First-principles data

Within r2SCAN meta-GGA, the YCo3 (01-12) surface [No. 166] (3 Co termination above Y) is found to have a workfunction of 3.46 eV.

A Vac_As center in IrSbAs [No. 14] (in the growth that favours it most) was studied in r2SCAN with HSE06 band edges (remark: further charges may be stable), where its formation energy with the Fermi level at midgap equals 2.30 eV.

Cl on O's site next to Y on Zr's site in monoclinic ZrO2 [P21/c] was studied in r2SCAN meta-GGA (remark: the host may rearrange around Cl_O–Y_Zr(+2); the host may rearrange around Cl_O(+3)), where its pairing energy (Cl_O^3+ + Y_Zr^1- ⇌ (Cl_O–Y_Zr)^2+, positive if bound) equals 0.84 eV.

Within r2SCAN meta-GGA, Sc4AsS2 [Cmcm] is found to have a ΔEf of -1.68 eV/atom.

Within r2SCAN+rVV10, the Y5PTe5 (20-1) surface [No. 12] (Y termination above 3 Te) is found to have a workfunction of 3.69 eV.

Within r2SCAN+rVV10, a single S ↔ Se site swap in 3R-molybdenum sulfoselenide (charge: 0) is found to have a ΔE for site exchange of a nearby atom pair of -0.05 eV.

Within HSE06 hybrid DFT, a Rb_Sm center in beta-RbSmMo2O8 (remark: further charges may be stable; 4f levels left out) is found to have a (1−/2−) level relative to the valence band maximum of 1.85 eV and a (1−/2−) level's depth below the conduction band minimum of 3.25 eV.

The (100) surface of MnSeO4·5H2O [P-1] (ending in O over H and SeO2H2, from the bulk band edges) was studied in HSE06 hybrid DFT, where its ionisation energy equals 7.42 eV.

C on Si's site next to interstitial Cl in diamond cubic Si [Fd-3m] was studied in HSE06 hybrid DFT (remark: the host may rearrange around C_Si–Cl_i(0)), where its total magnetic moment in charge state 0 equals 1 Bohr magnetons.

Within r2SCAN meta-GGA, a random substitutional alloy of GdxY1−xVO4 (x = 0.625) [No. 141] is found to have an atomic volume of 13.6 Å³ per atom.

Within r2SCAN with HSE06 band edges, a Se_Sb center in DyPtSb [No. 216] (in the growth that favours it most) is found to have a formation energy in the +1 charge state with the Fermi level at the valence band maximum of 1.29 eV and a formation energy in the 0 charge state with the Fermi level at the valence band maximum of 2.06 eV.

Within r2SCAN meta-GGA, a random substitutional alloy of BaZrxTi1−xO3 (x = 0.476) [No. 221] is found to have an average Zr–O nearest-neighbor distance of 2.10 Å and an average Ti–O nearest-neighbor distance of 2.02 Å.

Interstitial H in Na2Te2O5 [C2/c] (in the growth that favours it most) was studied in r2SCAN with HSE06 band edges (remark: further charges may be stable), where its formation energy with the Fermi level at midgap equals 0.85 eV.

A La_Ca center in C2A (Ca2Al2O5) [No. 69] (in the growth that favours it most) was studied in r2SCAN with HSE06 band edges, where its formation energy with the Fermi level at midgap equals -0.34 eV.

Within r2SCAN meta-GGA, the Ag5(PO4)Te (001) surface [No. 129] (Te termination above 4 Ag, from the bulk band edges) is found to have an EA of 4.41 eV.

Y(SeO3)F [No. 11] was studied in r2SCAN with HSE06 band edges (remark: only lower bounds), where its p-type Fermi-level pinning energy relative to the valence band maximum equals 0.74 eV and its depth of the n-type pinning level below EC equals 2.26 eV.